Calculated properties

- amorphous HfO2 surface with OH at an areal density of 6.7 nm⁻², Si atom (bonded to 4 Cl, and to 2 O of the surface) of intact adsorbed SiCl4, coverage 0.84 per nm²: r2SCAN on r2SCAN+rVV10 geometries (remark: one small patch, and a learned potential made the glass; at best metastable, as a reacted form is lower) ground-state Bader charge of Si 2.98 e, final-state partial charge on Si from Bader analysis, including the charge of the core hole 2.43 e, increase in the adsorbate's Bader electron population with the core hole (an overestimate of the charge transfer) 0.37
- zircon-type HfSiO4, hydrogen interstitial (H_i), charge -1: r²SCAN average partial charge from Bader analysis of 2 silicon atoms 1.6 Å away from the defect center 3.16 e, average partial charge from Bader analysis of 2 oxygen atoms 2.0 Å away from the defect center -1.44 e, average partial charge from Bader analysis of 4 oxygen atoms 2.2 Å away from the defect center -1.46 e, average partial charge from Bader analysis of 2 hafnium atoms 2.8 Å away from the defect center 2.73 e, average partial charge from Bader analysis of 2 oxygen atoms 3.3 Å away from the defect center -1.45 e, average partial charge from Bader analysis of 3 oxygen atoms 3.5 Å away from the defect center -1.49 e